Simulation summary

* monoclinic HfO2 (P21/c), interstitial Ru, charge +1, spin 1/2, about Ci symmetry, nucleus: Hf with 7 O at 2.07 to 2.26 Å and 1 Ru at 2.52 Å, 2.52 Å from the atom with the most spin, mean of 2 alike: HSE06 (remark: hardly checked against measurements for such a metal; the isotropic part lacks core polarization) smallest-magnitude principal value of the ¹⁷⁷Hf hyperfine tensor -1.22 MHz, hafnium-177 hyperfine interaction tensor eigenvalue with the middle absolute value -1.79 MHz, hafnium-177 hyperfine interaction tensor eigenvalue farthest from zero -2.35 MHz